First-principles data

| compound | symmetry | system | theory | remark | result | measured |
|---|---|---|---|---|---|---|
| V_O+F near the interface of Al₂O₃ and Ga-terminated GaAs(001) | - | 0.1 Å into the amorphous Al2O3 from interface 1, the upper cation-terminated (001) face of GaAs against Al2O3 | HSE06 | one site in one model | net spin moment, q = +1 0.00 μB; shortest bond length of the F atom, to Al, charge state +1 1.743 Å; partial charge of the fluorine atom from intrinsic atomic orbitals, charge state +1 -0.51 e | - |
| Tb-doped monoclinic Hf₀.₅Zr₀.₅O₂ (P21/c) with Tb on 12.5% of cation sites and charge-compensating vacancies on 3.12% of O sites | - | unstressed, disorder represented by a single Hf₁₄Zr₁₄Tb₄O₆₂ quasirandom cell | PBEsol | not checked against measurements | total energy relative to the ferroelectric orthorhombic phase (Pca21) -27.3 meV per formula unit | - |
| bare tetragonal SrTiO3(001), TiO2-ended | - | ordered monolayer of the carboxylic acid C9H18O2 (R-COOH → RCOO* + H*, R = octyl, H* on a surface anion), 3.3 × 10¹⁴ molecules/cm², 1 per cell | rev-vdW-DF2 | this kind of calculation missed its lab check; such tilts were far too large | θ_tilt of the chains (vs surface normal) 56 ° | - |
| IM2 along the aqueous-phase pathway for Si–N bond breaking by the HF₂⁻ anion in the Si(NH₂)₃-NH₂ cluster model of silicon nitride | - | 2 further explicit waters, etchant at 1 mol/L, associative path; at this point: adduct | B3LYP-D4/C-PCM | - | length of the Si–N bond to the leaving group 2.011 Å; Si–F bond distance (new bond) 1.729 Å; new bond–leaving group bond angle 179 ° | - |
| surface reaction RhO(ads) → Rh(ads) + O(ads) on Rh(100) | - | - | rev-vdW-DF2 | - | length of the breaking Rh-O bond in the transition state 2.47 Å; magnitude of the imaginary frequency at the transition state in the rigid-slab approximation 170 1/cm; net charge on the adsorbate at the saddle point (Bader partitioning) -0.69 e; ZPE correction to Ea,fwd -0.03 eV | - |
| amorphous mixed oxide of indium, gallium and zinc in the atomic proportions 1:1:4 | - | O atom (neighbours Zn at 2.00 Å (which has 4 O), Zn at 2.00 Å (5 O), In at 2.08 Å (5 O), Ga at 2.15 Å (5 O)), pristine, quenched model 6, 1 eV broadening, energies calibrated against the measured ZnO peak | r2SCAN with a full core hole | not checked against measurements; a learned potential made the glass | maximum cross-section σ_max of the 1st of 2 O K-edge absorption peaks 0.99 Mb; O K-edge XAS peak cross-section (peak 2 of 2) 0.60 Mb | - |
| SiO₂ on polar GaN surfaces | - | added O atom (bonded to 1 H at 0.97 Å and 2 Ga at 1.99 to 2.01 Å; 0.6 Å into the amorphous SiO2 from the interface at the Ga face (0001) of GaN) at a Ga dangling bond (backed by three N) with added OH (charge 0; 0.4 Å into the amorphous SiO2 from the interface at the Ga face (0001) of GaN) in a stack | r2SCAN ΔSCF on HSE06 geometries | atoms' shifts narrowly missed their lab check; one small model of the interface | O 1s CLS vs. mean BE inside defect-free a-SiO₂ -0.20 eV | - |
| elementary step MoCl₄* → MoCl₃* + Cl* on Si-terminated MoSi₂(112) (tetragonal phase) at an initial Cl* coverage of 8.1 nm⁻² | - | periodic surface cell of 1.24 square nanometres | rev-vdW-DF2 | this method missed its lab check on clean surfaces' barriers; the surface itself rearranges; the layer has a lower arrangement that the search missed; may include a further rebuilding of the surface; no saddle, and the path may rise further | peak energy of the proposed reaction pathway with respect to the adsorbed reactant 1.67 eV | - |
| 4H-SiC | P6₃mc, no. 186 | carbon vacancy defect next to an oxygen dopant on a carbon site, C_h–C_k site pair, M(q = +3) = 1 μ_B, M(q = +2) = 0 μ_B | r2SCAN + one-dimensional multiphonon theory with HSE06 coupling | one charge is never the lowest (negative U); the pair isn't bound at some charges; one charge would lose its carrier to a band; the repulsion is overstated; such values missed their lab check badly, and real capture can be far faster | direct non-radiative multiphonon capture cross-section for holes at 300 K, defect initially in charge state +2 7.1e-23 cm² | - |
| amorphous In-Ga-Zn oxide (In:Ga:Zn = 1:4:1) | - | In atom (bonded to 5 O and 1 H; to 6 O without the defect; 1.87 Å from the defect) at interstitial H (charge -1; as H on metal; nearest metals Zn at 1.8 Å, In at 1.9 Å, Ga at 2.9 Å, Zn at 2.9 Å and In at 3.1 Å) | HSE06 on r2SCAN geometries | such values missed their lab check, which had only other elements; a learned potential made the glass; usually not the lowest form at this charge | ¹¹⁵In NMR quadrupolar coupling parameter C_Q -214 MHz | - |
| ZnInGaO₄ | R3m, no. 160 | iridium dopant on an indium site, ordered host, defect in charge state 0 | r2SCAN | - | Ir displacement from the ideal lattice site 0.00 Å | - |
| fluorinated monoclinic HfO2(-111), with 18.3 F per nm² | - | ligand transfer F* + SnCl4 → Cl* + SnFCl3, which hands Cl to a top Hf atom (originally bonded to 5 F and 3 O), 1.31 nm² cell | ωB97M-V//r2SCAN+rVV10 | r2SCAN+rVV10 missed its lab check on barriers; a higher saddle may lie on the way; a lower path may exist; the saddle may be that of another motion; the starting site has a lower form; the surface is metastable, as it has a lower form | energy barrier from the adsorbed state 0.78 eV; transition state energy with respect to the separated reactants 0.18 eV; barrier for the reverse step, starting from the adsorbed products 0.69 eV | - |
| aqueous [Ir(C3H2O4)(H2O)4]⁺ | - | octahedral, singlet, ligand bound by 2 carboxyl O; ligand, in any protonation state: malonate | ωB97M-V/SMD//B3LYP-D4 with no outer waters | - | net atomic charge of iridium from intrinsic atomic orbitals 1.37 e; q_IAO(mal) -1.31 e; IAO group charge averaged over the water ligands 0.24 e; IAO partial charge of the most positively charged hydrogen atom 0.453 e | - |
| Ir(650) | Fm-3m, no. 225 | off-cut from (110), not reconstructed | RPBE on rescaled PBEsol geometries | not checked against measurements | WF 4.8 eV | Ir (fcc, Fm-3m): work function = 5.3 eV (polycrystal) |
| gaseous HfH3Cl | - | name: chlorotrihydridohafnium | G0W0@ωB97X-D3(BJ)//ωB97X-D3(BJ) | not checked against measurements | vertical ionization energy from occupied level 1 (counted from the HOMO, degenerate levels as one) 11.3 eV; vertical ionization energy from occupied level 2 (counted from the HOMO, degenerate levels as one) 12.3 eV; vertical ionization energy from occupied level 3 (counted from the HOMO, degenerate levels as one) 12.7 eV; vertical ionization energy from occupied level 4 (counted from the HOMO, degenerate levels as one) 13.8 eV; vertical ionization energy from occupied level 5 (counted from the HOMO, degenerate levels as one) 25.0 eV | - |
| InAl₃As₄ | P-43m, no. 215 | barium dopant on an aluminum site, ordered alloy | HSE06 | not checked against measurements | donor level (+/0) above Ev 0.23 eV; donor level (+/0) below Ec 1.92 eV; acceptor level (0/-) above Ev 0.80 eV; acceptor level (0/-) below Ec 1.35 eV | - |
| amorphous Al2O3 on amorphous InGaZn4O7 | - | O atom (bonded to 1 Al at 1.79 Å, 2 Zn at 1.93 to 1.97 Å and 1 Mg at 2.17 Å; bonded to the added Mg; 0.5 Å into the amorphous InGaZn4O7 from the interface) at Mg on Zn's site with added H (charge +1; 2.2 Å into the amorphous InGaZn4O7 from the interface) in a stack | r2SCAN ΔSCF on HSE06 geometries | atoms' shifts narrowly missed their lab check; one small model of the interface | O 1s CLS vs. mean BE inside defect-free a-InGaZn₄O₇ 0.81 eV | - |
| H-passivated Si(111) | - | reaction GeH3(g) + H* → GeH4(g) (abstraction by a radical) at a surface Si atom, 1.15 nm² simulation cell | transition-state theory on r2SCAN+rVV10 | this method missed its lab check on barriers; a barrierless path may exist | log10 of the gas-surface reaction rate in s⁻¹ per free site at a reactant gas pressure of 1 Torr and 400 °C 4.4; log10 of the gas-surface reaction rate in s⁻¹ per free site at a reactant gas pressure of 1 Torr and 600 °C 4.3; log10 of the gas-surface reaction rate in s⁻¹ per free site at a reactant gas pressure of 1 Torr and 800 °C 4.4; log10 of the gas-surface reaction rate in s⁻¹ per free site at a reactant gas pressure of 1 Torr and 1000 °C 4.4 | - |
| hydrogenated amorphous silicon, with 10% H (modelled as H12Si108) | - | reaction Si-H + HBr → Si-Br + H2 of one molecule with one Si-H bond, at one 1.49 Å bond picked for a low transition state, with the attacked Si bonded to H at 1.49, Si at 2.32, Si at 2.32 and Si at 2.35 Å, and the leaving H to 1 Si | transition-state theory on r2SCAN+rVV10 | not checked against measurements; a learned potential made the glass; other bonds change too; may be several orders of magnitude too high; the highest of 3 saddles; a higher saddle may lie on the way; no tunnelling or back reaction | log10(k/s⁻¹) at 25 °C, with the molecule already next to the bond 10.3 | - |
| clean (001)-oriented slab of monoclinic ZrO₂ | - | etch step F2(g) → 2 F (each on 2 Zr), with the surface's Zr-O and O-O formed, and Zr-O parted (F2 breaking its F-F bond), in-plane supercell area: 1.07 nm2 | r2SCAN+rVV10 | not checked against measurements; no saddle was found; the surface is metastable, as it has a lower form | forward activation energy, relative to the initial state (IS) 0.00 eV | - |
| NiAl | Pm-3m | Sb migration by the vacancy mechanism, starting from Sb on Ni's site and a vacancy of Ni, whose lowest pair has Sb moved to Al's site | RPBE on r2SCAN geometries | the same calculation in r2SCAN missed its lab check; may not be converged with the cell's size; an upper bound | diffusion activation energy at constant vacancy concentration 1.67 eV | - |
| w-AlN | - | titanium dopant on an aluminum site next to a sulfur dopant on a nitrogen site, charge 0, spin 1, about C3v symmetry, nucleus: Al with 4 N at 1.86 to 1.94 Å, 2.72 Å from the atom with the most spin, mean of 3 alike | DD-PBE0 on HSE06 geometries | the isotropic part lacks core polarization | isotropic hyperfine parameter a for ²⁷Al 1.94 MHz; ²⁷Al anisotropic hyperfine constant b (A∥ = a + 2b) 0.65 MHz | - |
| Ru(hfac)2(CO)2 adsorbed on Ru(0001) precovered with 3.8 CO per nm² | - | 1.59 nm² cell, hfac: hexafluoroacetylacetonate | rev-vdW-DF2 | - | largest C-C bond length inside the adsorbate 1.54 Å; maximum C-F bond length within the adsorbate 1.40 Å | - |
| aqueous complexation of [Hg(C₃H₄N₂)(H₂O)₅]²⁺ by C₃H₄N₂ yielding [Hg(C₃H₄N₂)₂(H₂O)₂]²⁺ + 3 H₂O | - | ligand, in any protonation state: pyrazole | ωB97M-V/SMD//B3LYP-D4 with 12 explicit outer waters plus a DLPNO-CCSD(T) correction found without them | the same calculation in ωB97M-V/SMD missed its lab check; the method's mean absolute error on like measurements is 2.3 log units | log10 of the stability constant at 25 °C 9.7 | - |
| gaseous Co(CO)2(NO)(N2) | - | name: dicarbonyl(dinitrogen)(nitrosyl)cobalt | binary-encounter-Bethe (BEB) theory on G0W0 levels//ωB97X-D3(BJ) | not checked against measurements; spin-contaminated | electron-impact total ionization cross section (TICS) at 10 eV 0.379 Å²; electron-impact total ionization cross section (TICS) at 12 eV 0.968 Å²; electron-impact total ionization cross section (TICS) at 15 eV 1.76 Å²; electron-impact total ionization cross section (TICS) at 20 eV 4.12 Å²; electron-impact total ionization cross section (TICS) at 30 eV 8.87 Å²; electron-impact total ionization cross section (TICS) at 50 eV 13.6 Å² | - |
| amorphous mixed oxide of indium, gallium and zinc in the atomic proportions 2:1:2 | - | In atom (with a share of the trapped electrons; neighbours O at 2.08, 2.10 and 2.12 Å; nearest metal Zn at 2.56 Å; 5.11 Å from the defect) at interstitial H (charge -1; as a hydroxyl; nearest metals Zn at 2.6 Å, Zn at 2.7 Å, In at 2.7 Å, Ga at 3.0 Å and Zn at 3.2 Å) | LAK ΔSCF on r2SCAN geometries | not checked against measurements; a learned potential made the glass; it may ionize in a larger cell; metals trap two of the electrons, and in HSE06 such forms are almost never as stable as charge +1; includes a lasting rearrangement of the glass; without the cell's charged background, about 0.2 eV higher per unit of positive charge | In 3d binding energy relative to the average for indium in the defect-free film -0.70 eV | - |
| Si-terminated bare CoSi₂(111) surface (outermost trilayer Si-Co-Si) | - | Br atom (bonded to Ti, and to Si and Co of the surface; one of 2 alike) of intact adsorbed TiBr4, surface coverage 0.91 nm⁻² | PBEsol ΔSCF on r2SCAN+rVV10 geometries | its lab check passed, but had no case like this; partly dissociated, with a bond stretched by over 18%; at best metastable, as a reacted form is lower | Br 3d5/2 core-level binding energy relative to EF (calibrated against one experimental peak) 69.25 eV | - |
| F/α-cristobalite SiO₂(101) at a coverage of 4.9 nm⁻² | - | etch step (*O)SiF3 + HF(g) + NH3(g) → *OH + NH3(g) + SiF4(g) (HF breaking the last Si-O back bond, with NH3 as the proton's relay; once the site has reacted with 2 HF), lateral cell size: 1.63 nm² | HSE06-D3(BJ)//r2SCAN+rVV10 with a ωB97M-V cluster correction | r2SCAN+rVV10 missed its lab check on barriers; a barrierless path may exist; a higher saddle may lie on the way; the saddle covers only a later part of the step; the saddle covers only part of the step | ΔE‡_rev (adsorbed products → TS) 0.02 eV | - |
| cluster of 4 aluminum atoms on an octahedrally coordinated (1T) HfS₂ monolayer | - | lowest total energy among the structures sampled, no cluster-surface reaction | r2SCAN+rVV10 | this method missed its lab check | Eb = [n E_adatom/slab − E_cluster/slab − (n − 1) E_slab]/n 0.09 eV; binding energy of one atom to the rest of the adsorbed cluster, relative to an isolated adatom (positive if bound) 0.28 eV; E_f/atom, referenced to the bulk metal 1.26 eV; binding energy per atom relative to free atoms (positive = bound) 2.48 eV; fragmentation energy into adsorbed clusters of 2 and 2 atoms 0.66 eV | - |
| the gas-phase dissociative electron attachment e⁻ + ZrH(vinyl)3 → Zr(vinyl)3⁻ (rearranged) + H | - | - | B2GP-PLYP-D3(BJ)//ωB97X-D3(BJ) | not checked against measurements; a ground state's spin is unsure | Eth (thermochemical, 0 K) 2.46 eV | - |
| PbGeSSe monolayer of the SnS structure type whose top side carries Ge and Se and whose bottom side carries Pb and S | - | undistorted form, lattice and atoms fully relaxed | r2SCAN+rVV10 | not checked against measurements | energy referenced to the polar state 72.26 meV per 4-atom cell | - |
| amorphous mixed oxide of indium, gallium and zinc in the atomic proportions 10:1:1 | - | In atom (bonded to 6 O; 3.75 Å from the defect) at an O vacancy (charge +2; the missing O was bonded to 2 In and 1 Ga; nearest metals Ga at 1.3 Å, In at 2.4 Å, In at 2.5 Å, Zn at 2.9 Å and In at 3.3 Å) | LAK on r2SCAN geometries | such values missed their lab check, which had only other elements; a learned potential made the glass; includes a lasting rearrangement of the glass; the sign means little, as η is near 1 | ¹¹⁵In NMR quadrupolar coupling parameter C_Q -216 MHz | - |